[r2SCAN meta-GGA] NaLi5As2 (space group P4/mmm, tetragonal): crystal density = 2.81 g cm⁻³, energy above the lowest-energy combination of other phases = 33 meV per atom, E_coh per atom = 2.58 eV atom⁻¹
[r2SCAN meta-GGA] K4OBr2 (space group I4/mmm): crystal density = 2.51 g cm⁻³, energy above the lowest-energy combination of other phases = -2 meV per atom
[r2SCAN+rVV10] alpha-rubidium azide: crystal density = 2.95 g cm⁻³, energy above the lowest-energy combination of other phases = -43 meV per atom, E_coh per atom = 4.04 eV atom⁻¹ [expt.: density 2.787 g/cm³ (tetragonal F5_2)]
[r2SCAN meta-GGA] SrPbB8O14 (space group Pm, monoclinic): crystal density = 4.94 g cm⁻³, energy above the lowest-energy combination of other phases = 0 meV per atom, E_coh per atom = 6.54 eV atom⁻¹
[r2SCAN meta-GGA] LaBiO2Se (space group Amm2, orthorhombic), without spin polarization: crystal density = 7.57 g cm⁻³, E_coh per atom = 5.08 eV atom⁻¹
[r2SCAN meta-GGA] Cs2In3 (space group I4/mmm, tetragonal): crystal density = 4.98 g cm⁻³, energy above the lowest-energy combination of other phases = -16 meV per atom, E_coh per atom = 2.02 eV atom⁻¹, density of states at the Fermi energy = 0.03 per eV per atom
[r2SCAN meta-GGA] MgAlGe (space group P4/nmm, tetragonal): crystal density = 3.64 g cm⁻³, E_coh per atom = 3.06 eV atom⁻¹, density of states at the Fermi energy = 0.196 per eV per atom
[r2SCAN meta-GGA] Hf3S4 (space group Pm-3m, cubic): crystal density = 8.28 g cm⁻³, E_coh per atom = 5.95 eV atom⁻¹, density of states at the Fermi energy = 0.457 per eV per atom
[r2SCAN meta-GGA] TiNb2Al (space group P42/mmc, tetragonal): crystal density = 6.31 g cm⁻³, energy above the lowest-energy combination of other phases = 52 meV per atom, E_coh per atom = 5.52 eV atom⁻¹, density of states at the Fermi energy = 1.17 per eV per atom
[DFT (PBE)] La2BC2 (space group I4/mmm, tetragonal): crystal density = 5.98 g cm⁻³, energy above the lowest-energy combination of other phases = 2 meV per atom, E_coh per atom = 6.38 eV atom⁻¹, density of states at the Fermi energy = 0.30 per eV per atom
[r2SCAN+rVV10] BaSrHfZrO6 (space group P4mm): crystal density = 6.86 g cm⁻³, energy above the lowest-energy combination of other phases = 24 meV per atom, E_coh per atom = 7.06 eV atom⁻¹
[r2SCAN meta-GGA] AlO(OH) (aluminum oxyhydroxide) (space group R3m, rhombohedral): crystal density = 3.16 g cm⁻³, energy above the lowest-energy combination of other phases = 22 meV per atom, E_coh per atom = 5.38 eV atom⁻¹ [expt.: AlO(OH) (diaspore, Pnma): density 3.4 g/cm³]
[r2SCAN+rVV10] CuHf2Te6 (space group Pm, monoclinic): crystal density = 8.17 g cm⁻³, energy above the lowest-energy combination of other phases = 56 meV per atom, E_coh per atom = 4.24 eV atom⁻¹, density of states at the Fermi energy = 0.14 per eV per atom
[r2SCAN meta-GGA] LaLuSc2O6 (space group P21/m, monoclinic): crystal density = 6.55 g cm⁻³, E_coh per atom = 7.14 eV atom⁻¹
[r2SCAN meta-GGA] WGeSi (space group I4mm): crystal density = 11.07 g cm⁻³, E_coh per atom = 5.57 eV atom⁻¹, density of states at the Fermi energy = 0.079 per eV per atom
[r2SCAN meta-GGA] TbTaO4 (terbium tantalate) (space group P2/c, monoclinic): crystal density = 9.05 g cm⁻³, energy above the lowest-energy combination of other phases = -70 meV per atom